DFT results

[Tersoff (force field)] α-quartz SiO2 in P3221, +3% biaxial strain in the (0001) plane: energy relative to the unstrained cell = 8.073 meV/atom, mean in-plane stress, positive in tension = 3.137 GPa
[PET-MAD-S 1.6 (machine-learned potential)] TiTaVSi₆ in P2, no. 3, uniaxially strained by +1% along [010]: energy relative to the unstrained cell = 1.398 meV/atom, uniaxial stress, positive in tension = 3.404 GPa